[r2SCAN+SOC] ScZr4N (P-1, No. 2), neutral nitrogen-site vacancy, 36-atom cell, from the pure elements (remark: doubtful: it includes the strain energy of another functional's geometry): defect formation enthalpy ΔHf = 4.03 eV
[DFT (PBEsol)] Mg2InN (R-3m), neutral Mg vacancy, 28-atom cell, from the pure elements: defect formation enthalpy ΔHf = 3.03 eV
[r2SCAN meta-GGA] GeSiO4 (Pmmm, No. 47), neutral silicon-site vacancy (site 2 of 2), 48-atom cell, from the pure elements: defect formation enthalpy ΔHf = 15.27 eV
[DFT-LDA] GaAl5P3As3 (Pmm2, No. 25), neutral phosphorus-on-aluminum antisite (site 5 of 5), 24-atom cell, from the pure elements (remark: doubtful: it includes the strain energy of another functional's geometry): defect formation enthalpy ΔHf = 2.71 eV
[MACE-MPA-0 (machine-learned potential)] Sr2Au4InGa3 (P-4m2, No. 115), neutral gold-site vacancy (site 1 of 3), 30-atom cell, from the pure elements: defect formation enthalpy ΔHf = 1.00 eV
[DFT-LDA] Y5Sc3As8 (R-3m, No. 166), neutral yttrium-on-scandium antisite, 32-atom cell, from the pure elements (remark: doubtful: it includes the strain energy of another functional's geometry): defect formation enthalpy ΔHf = -0.61 eV
[r2SCAN+SOC] LaIr2Ga2 (I4/mmm), neutral La-on-Ga antisite, 25-atom cell, from the pure elements (remark: doubtful: it includes the strain energy of another functional's geometry): defect formation enthalpy ΔHf = 2.29 eV
[HSE06 hybrid DFT] K2Pb2Ge2O7 (P-3, No. 147), neutral oxygen-site vacancy (2-fold site), 26-atom cell, from the pure elements: defect formation enthalpy ΔHf = 3.68 eV